Simulation summary

When [Ge(C$_6$H$_4$O$_2$)$_2$(H$_2$O)$_2$](aq) (octahedral, singlet, ligand bound by 4 phenolic O; ligand, in any protonation state: catecholate) is calculated with ωB97M-V/SMD//B3LYP-D4 with no outer waters, the lowest Wiberg bond order from Ge to the ligand's phenolic O is 0.59, the highest Wiberg bond order from Ge to the ligand's phenolic O is 0.62 and the Ge–O(H2O) WBI is 0.34.